First-principles data

NaScPb [F-43m]
functional: HSE06 hybrid DFT
theoretical band gap: 1.08 eV

tetragonal Mn3CuSe4 [I-42m]
functional: r2SCAN+rVV10
energy of formation: -0.69 eV/atom

tetragonal SrLi2GeTe4 [I-42m]
functional: r2SCAN+rVV10
bulk modulus: 30 GPa

orthorhombic AlCuTi [Imma]
functional: r2SCAN meta-GGA
bulk modulus: 134 GPa

Ba3V2S8 [R-3m], no spin
functional: DFT (PBE)
density: 3.70 g/cm³
cohesive energy: 4.61 eV/atom

rhombohedral Fe2CoGeO6 [R3], transition: Curie
functional: PBE force theorem
Curie-Weiss temperature by the force theorem: -906 K

tetragonal Bi2AgO2I3 [P4/nmm]
functional: r2SCAN+rVV10
volume: 25.5 Å³/atom

monoclinic Be2Y2O5 [C2/c]
functional: r2SCAN meta-GGA
shear modulus: 97 GPa
Young's modulus: 243 GPa

triclinic SbAs7 [P1]
functional: r2SCAN meta-GGA
volume: 25.5 Å³/atom

monoclinic Cd2Cs4Br3Cl5 [Pm]
functional: r2SCAN+rVV10
density: 3.81 g/cm³
energy above competing phases: 50 meV/atom
cohesive energy: 3.04 eV/atom

tetragonal InBe2AgTe4 [I-4]
functional: r2SCAN with spin-orbit coupling
spin splitting at the conduction edge in r2SCAN: 5 meV
Rashba coefficient of the conduction edge in r2SCAN: 0.35 eV Å
share of the conduction edge's spins on one axis in r2SCAN: 93 %
overall share of the conduction edge's spins on one axis in r2SCAN: 49 %
valley splitting of the valence edge in r2SCAN: 0.000 meV

orthorhombic Pb4Cu4La3 [Immm]
functional: r2SCAN meta-GGA
energy of formation: -0.44 eV/atom

cubic BiAuLi2 [F-43m]
functional: r2SCAN meta-GGA
energy of formation: -0.47 eV/atom

Ba2FeTiO6 [R-3m]
functional: r2SCAN+U
density: 5.86 g/cm³
energy above competing phases: -8 meV/atom

monoclinic PtCs2As2 [P2_1/c]
functional: HSE06 hybrid DFT
theoretical least direct gap: 0.91 eV

tetragonal MnLiSb [P4_222]
functional: r2SCAN meta-GGA
energy of formation: -0.47 eV/atom

trigonal ZrLi2N2 [P-3m1]
functional: a fit to the RPA's screening (on r2SCAN's bands)
inverse range of the screening: 1.38 Å⁻¹

Heusler AlZrCu2 [Fm-3m]
functional: r2SCAN meta-GGA
density: 6.82 g/cm³
energy above competing phases: 7 meV/atom
cohesive energy: 4.66 eV/atom
states at Fermi level: 0.30 per eV per atom

rhombohedral Nb4YC5 [R-3m]
functional: r2SCAN meta-GGA
bulk modulus: 267 GPa

CaCuGe2O6 [C2/c]
functional: r2SCAN+rVV10
net moment: 0.00 μB/atom

Rh2O3(II)-type Fe2O3 [Pbcn]
functional: r2SCAN+U+rVV10
largest atomic moment: 3.90 μB
magnetisation: 0.00 T
lead of parallel spins over the best other order: -220 meV per magnetic atom
observed: Fe2O3 (α, corundum, R-3c): ordered moment 5 μB (for Fe); Fe2O3 (γ, spinel, Fd-3m): saturation magnetisation 0.52 T (293 K)

cubic FeAgRb2Cl6 [Fm-3m]
functional: r2SCAN+U
largest atomic moment: 4.01 μB
magnetisation: 0.00 T
lead of parallel spins over the best other order: -48 meV per magnetic atom

rhombohedral CsTaB2O6 [R-3m]
functional: r2SCAN meta-GGA
bulk modulus: 65 GPa

monoclinic Ag2Rb2GeS4 [C2/c]
functional: r2SCAN meta-GGA
energy of formation: -0.80 eV/atom